r²SCAN gives Au3 Ca1 Ga2 (Pnma, No. 62) (spin-restricted) a volume of 20.0 Å³ per atom.

r²SCAN gives Te2 Zr3 (I4/mmm, No. 139) a volume of 26.6 Å³ per atom.

r2SCAN+U predicts that Co3(AsO4)2 (P21/c) has a volume of 12.0 Å³ per atom.

r²SCAN predicts that Al5 Co1 Mn1 (Cmcm, No. 63) has a volume of 14.0 Å³ per atom.

r²SCAN predicts that Au1 Ca1 (Cmcm, No. 63) has a volume of 25.1 Å³ per atom.

r²SCAN gives Co1 Ge1 Hf1 (Pnma, No. 62) (spin-restricted) a volume of 14.9 Å³ per atom.

r²SCAN gives Ba1 Br6 Sr2 (P-31m, No. 162) a volume of 40.4 Å³ per atom.

r2SCAN+rVV10 predicts that Hg1 O6 Pt1 Te1 (P-31c, No. 163) has a volume of 12.8 Å³ per atom.